Calculated properties

PBE+D3(BJ) gives Mo2SSe2Te [P3m1] a lattice constant a of 3.296 Å, a lattice constant c of 12.82 Å, a density of 7.015 g/cm³ and a mean distance to the nearest neighbour of 2.522 Å.